Y2Be2SiO7 (P-421m) was studied in r²SCAN, where its isochoric specific heat at 298 K equals 0.577 J/(g K). Within r²SCAN, rubidium hydrogen selenate (#19) is found to have an isochoric specific heat at 298 K of 0.515 J/(g K). Within r²SCAN, ZrCoBi (F-43m) is found to have an isochoric specific heat at 298 K of 0.197 J/(g K). ScAlN2 (Pmc21) was studied in r²SCAN, where its isochoric specific heat at 298 K equals 0.676 J/(g K). Within r2SCAN+rVV10, KAl2(PO4)2(OH)·4H2O (Pba2) is found to have an isochoric specific heat at 298 K of 0.946 J/(g K). Within r²SCAN, coesite (silicon(IV) oxide) is found to have an isochoric specific heat at 298 K of 0.732 J/(g K). Within r²SCAN, SrCa2WN4 (#31) is found to have an isochoric specific heat at 298 K of 0.380 J/(g K). Within r²SCAN, Mg6PdO8 (#225) is found to have an isochoric specific heat at 298 K of 0.721 J/(g K).